Calculated properties

HISS predicts that IrCo7 (No. 225) has a total magnetic moment per atom of 2.0 μB/atom.